Computed values

Task: estimate the HISS result for the (010) surface of CeCoC$_2$ [No. 9] (7.8 Å thick film) (remark: doubtful: this k-mesh is coarse for a metal).
Answer: vacuum work function 2.9 eV

Task: estimate the PBEsol result for Hf$_6$CoPt [No. 200].
Answer: atomic volume 18 Å^3/atom

Task: estimate the r2SCAN result for Ti$_5$Ta$_3$C$_4$ [No. 8].
Answer: unit-cell edge length a 10.54 Å, lattice constant b 6.122 Å and cell length c 6.094 Å

Q: What does MACE-MPA-0 (machine-learned potential) give for Co$_2$Ga$_2$Sn [No. 164]?
A: The atomic volume is 15 Å^3/atom.

Task: estimate the HSE06 result for the (101) surface of YAu$_4$Sn [No. 123] (13.5 Å thick film).
Answer: calculated energy gap 0.0 eV

Task: estimate the r2SCAN result for the (100) surface of CaRuCoAs$_2$ [No. 119] (4.0 Å thick film) (remark: doubtful: it includes the strain energy of another functional's geometry).
Answer: surface energy per unit area 1.2 J/m^2

Q: What does LDA give for Ba$_5$P$_4$ [No. 64]?
A: The calculated maximum gap around the Fermi energy is 0.763 eV and the calculated energy gap between occupied and unoccupied states is 0.763 eV.

Task: estimate the LDA result for neutral interstitial Cu in NbWS$_2$Se$_2$ [No. 8] (24-atom host supercell).
Answer: mean density of states in a window of roughly ±0.4 eV centred on E$_F$ 0.380 states/eV per atom

Task: estimate the TM result for the (100) surface of Zr$_2$Sb [No. 139] (10.2 Å thick film).
Answer: mean density of states in a window of roughly ±0.2 eV centred on E$_F$ 1.069 states/eV per atom

Q: What does r2SCAN give for a neutral Au-on-Ag antisite defect in MnAu$_9$Ag$_2$ [No. 123] (24-atom host supercell, chemical potentials taken from the elemental phases) (remark: not the ground state)?
A: The E$_{form}$ is 0.2 eV.

Task: estimate the MACE-MPA-0 (machine-learned potential) result for a neutral Zn-on-Rh antisite in RhNiZn2 [P4/mmm] (32-atom cell, from the pure elements).
Answer: E$_{form}$ 0.9 eV

Q: What does r2SCAN give for the (100) surface of SrCa2Zn2 [Cmmm] (4.4 Å film)?
A: The average nearest-neighbour interatomic distance is 2.871 Å, the geometric slab thickness excluding atomic radii is 2.421 Å and the closest atom–atom distance is 2.477 Å.

Q: What does PBEsol give for the (11-20) surface of Sc3Sb2S [P-3m1] (5.9 Å film)?
A: The mean density of states in a window of roughly ±0.2 eV centred on E$_F$ is 0.506 states/eV per atom.

Task: estimate the r²SCAN+rVV10+SOC result for P substituting for Se in In3Se2 [R-3m] (1 in 14).
Answer: mean density of states in a window of roughly ±0.4 eV centred on E$_F$ 0.290 states/eV per atom

Q: What does LDA give for Fe at the Cu position in stannite Cu$_2$CdSnS$_4$ [No. 121] (substitution level 1/8) (remark: doubtful: it includes the strain energy of another functional's geometry)?
A: The substitution energy is 1.0 eV.

Task: estimate the SOGGA result for Fe$_5$Ge [No. 164].
Answer: mean density of states in a window of roughly ±0.4 eV centred on E$_F$ 0.840 states/eV per atom, spin polarization near the Fermi level -21.06 % and highest spin magnetic moment among all atomic sites 2.467 Bohr magnetons